crystal & space group & system & theory & γ$_{surf}$ [J m-2] \\
\hline
BPt$_2$ (0001) surface & P6$_3$/mmc, No. 194 & Pt-terminated, with B beneath & r2SCAN meta-GGA & 1.6 \\
Ag$_2$N$_4$O$_8$Pd (010) surface & P2$_1$/c, No. 14 & Ag-terminated, with O (out of NO$_2$), O, NO (out of NO$_2$), N, O and Pd beneath & r2SCAN meta-GGA & 0.3 \\
CaCrO$_8$P$_2$ (100) surface & C2/m, No. 12 & O-terminated, with O beneath & r2SCAN meta-GGA & 1.1 \\
Ca$_2$P$_2$S$_6$ (011) surface & P2$_1$/c, No. 14 & CaS-terminated, with 4 S beneath & r2SCAN meta-GGA & 0.3 \\
Ba$_2$NbO$_6$W (110) surface & Fm-3m, No. 225 & terminated by half a plane of O, with Ba$_2$NbWO$_2$ beneath & r2SCAN+U & 1.5 \\
CMgN$_2$ (01-12) surface & R-3m, No. 166 & N-terminated, with MgC beneath & r2SCAN meta-GGA & 0.6 \\
Ba$_2$GaInO$_5$ (130) surface & Imma, No. 74 & terminated by half a plane of Ga, with O beneath & r2SCAN meta-GGA & 1.4 \\
Ga$_3$NiRu$_2$ (001) surface & Cmmm, No. 65 & terminated by half a plane of Ga, with NiRu$_2$ beneath & r2SCAN meta-GGA & 2.3 \\